| compound | space group | system | method | remark | result |
|---|---|---|---|---|---|
| AuPd₃P₈ | R-3, #148 | - | GGA-PBEsol | - | electronic density of states near the Fermi level (within about 0.4 eV) 0.357 states/eV per atom |
| ZnAu₂Mn | Fm-3m, #225 | (110) surface plane, slab thickness = 6.6 Å | PBEsol+DMFT | - | largest screened d-shell local moment in the paramagnetic phase 3.930 μ_B; largest instantaneous d-electron local moment 3.990 μ_B |
| stannite-type SnHgCu₂Te₄ | - | Sc atom occupying a Sn lattice site (Sc_Sn), 1 out of 4 | HSE | - | calculated largest energy gap near the Fermi level 0.436 eV; calculated energy gap between occupied and unoccupied states 0.000 eV |
| HgPdTl₂Cl₆ | C2/m, #12 | (010) surface plane, slab thickness = 10.2 Å | HSE12s | doubtful: it includes the strain energy of another functional's geometry | surface formation energy 0.14 J/m2 |